DFT results

When P at the Σ5 (001) twist grain boundary in bcc Mo (one solute atom per 0.99 nm²) is calculated with r²SCAN (remark: only its sign was checked against measurements), the Rice-Wang change in cleavage work per impurity atom (negative when embrittling), impurity left in place on cleavage is -1.01 eV and the ΔW_sep per unit area, no solute redistribution after cleavage is -0.16 J/m².